Calculations on a surface Ti atom (bonded to 5 N, and to Cl of the adsorbate; 0.1 Å below the adsorbate-free surface's top heavy atom; one of 3 alike) beside reacted Si(nPr)Cl3 (split into C3H7Cl2Si (on Ti) and Cl (on Ti)) on TiN(100) (clean surface) (coverage 0.86 per nm²) with r²SCAN ΔSCF on r²SCAN+rVV10 geometries (remark: its lab check passed, but had no case like this; its calibration, in a metal, may not carry over; other products may be lower) yield a binding energy of the Ti 2p3/2 photoemission line (zero at the Fermi level, calibrated using one measured line) of 454.96 eV.